{"formula": "ZnPt3V2", "sg": "P4/mmm", "case": "uniaxial strain ∥ [001]: +1.5%", "xc": "DFT (r2SCAN)", "remark": "without LO-TO splitting", "maximum zone-center phonon frequency (no LO-TO splitting) [1/cm]": 303}
{"formula": "GaBP2", "sg": "P-4m2", "xc": "DFT-PBEsol", "volume per atom [A^3/atom]": 15}
{"formula": "NbZrHfTe6", "sg": "P3m1", "case": "(0001) in-plane biaxial strain of +0.8%", "xc": "r2SCAN+rVV10", "N(E) within ~0.2 eV of EF [states/eV per atom]": 0.428, "strain energy Es [meV/atom]": 1.182, "mean in-plane stress (negative in compression) [GPa]": 0.796}
{"formula": "AgFr2AsCl6", "sg": "Fm-3m", "case": "(001) in-plane biaxial strain of +2.4%", "xc": "PBEsol+SOC", "calculated smallest direct gap [eV]": 2.212}
{"formula": "Pb2K2S3", "sg": "C2/m", "xc": "DFT-PBEsol", "remark": "without LO-TO splitting", "maximum zone-center phonon frequency (no LO-TO splitting) [1/cm]": 250}
{"formula": "Rh2TaMg", "sg": "Fm-3m", "xc": "DFT-PBEsol", "N(E) within ~0.2 eV of EF [states/eV per atom]": 0.756, "average Fermi velocity [10⁵ m/s]": 3.164}
{"formula": "GaIn2La3", "sg": "P-3m1", "xc": "hybrid DFT (HSE06)", "N(E) within ~0.2 eV of EF [states/eV per atom]": 0.334, "Hill shear modulus [GPa]": 27.98, "modulus of elasticity (Hill average) [GPa]": 71.31, "single-crystal elastic constant C11 [GPa]": 100.1, "single-crystal elastic constant C12 [GPa]": 34.07, "single-crystal elastic constant C13 [GPa]": 22.92}
{"formula": "HfNb2O7", "sg": "Pa-3", "case": "at 4 GPa", "xc": "TPSSh", "calculated VBM–CBM gap [eV]": 5.0}
{"formula": "VTaHf2C4", "sg": "Cmmm", "case": "at the lattice parameters of Hf2TaNbC4", "xc": "DFT-PBEsol", "N(E) within ~0.2 eV of EF [states/eV per atom]": 0.424}
{"formula": "GaBaSb", "sg": "P3m1", "xc": "PET-OMAD-S (machine-learned potential)", "Hill shear modulus [GPa]": 17.53, "modulus of elasticity (Hill average) [GPa]": 45.22, "single-crystal elastic constant C11 [GPa]": 63.83, "single-crystal elastic constant C12 [GPa]": 22.24, "single-crystal elastic constant C13 [GPa]": 28.85, "single-crystal elastic constant C33 [GPa]": 40.80}
{"formula": "Cs2Ag2Cd2Te3Se", "sg": "C2", "xc": "r2SCAN+D3(BJ)-ATM", "lowest zone-center optical phonon frequency (negative if imaginary) [1/cm]": 30.30, "⟨ε∞⟩": 6.159, "long-wavelength index of refraction (isotropic average)": 2.482}
{"formula": "Mg3PbSe4", "sg": "I-42m", "xc": "PET-OMAD-S (machine-learned potential)", "remark": "without LO-TO splitting", "maximum zone-center phonon frequency (no LO-TO splitting) [1/cm]": 287}